Calculated properties

pristine rhodium (111) substrate, surface Rh atom (bonded to 9 Rh, and to 2 C of the adsorbate; 0.2 Å above the adsorbate-free surface's top heavy atom; one of 2 alike) beside reacted dicobalt hexacarbonyl tert-butylacetylene (split into C10H10Co2O4 (on Rh) and 2 × CO (on Rh)), surface concentration Γ = 1.01 nm⁻² by PBEsol ΔSCF on r2SCAN+rVV10 geometries (remark: its lab check passed, but had no case like this; other products may be lower) → rhodium 3d5/2 electron binding energy below the Fermi level after calibration against a single experimental peak 306.99 eV, Rh 3d5/2 binding energy shift relative to the substrate peak -0.22 eV